As4O3Rh4S [Cm, No. 8]
functional: HSE06
remark: doubtful
hole mass (harmonic mean over directions): 0.622 m_e

GaVO4 (gallium vanadate) [P2/c, No. 13]
functional: r²SCAN
static dielectric constant: 34.6

Ga4LuN5 [I4/m, No. 87]
functional: rev-vdW-DF2
theoretical smallest direct gap: 1.319 eV

PbSn2Te3 [P6322, No. 182]
functional: HSE06
density of states within about 0.4 eV of the Fermi level: 0.117 states/eV per atom
highest zone-centre vibration of the computed cell: 125.4 cm⁻¹

LaSc2O4I [P4/mmm]
functional: r2SCAN-L
hole mass (harmonic mean over directions): 0.651 m_e

AsGa6N5 [P31m, No. 157]
functional: HSE06
theoretical smallest direct gap: 2.181 eV
hole mass (harmonic mean over directions): 0.445 m_e

GaAlP2 [I-42d]
functional: r²SCAN
lowest optical phonon at the zone centre (negative if imaginary): 120.7 cm⁻¹
mean lattice thermal conductivity at 300 K: 44.82 W/(m K)
lattice thermal conductivity across the c axis at 300 K: 44.69 W/(m K)
lattice thermal conductivity along the c axis at 300 K: 45.07 W/(m K)
mean lattice thermal conductivity at 300 K with a single isotope of each element: 45.72 W/(m K)

Sc4NiIr3 [I4/mmm]
functional: r²SCAN
density: 10.33 g/cm³
mean distance to the nearest neighbour: 2.766 Å
lattice constant a: 4.481 Å
lattice constant c: 13.05 Å
mean distance from the Ni site to its 8 nearest neighbours: 2.764 Å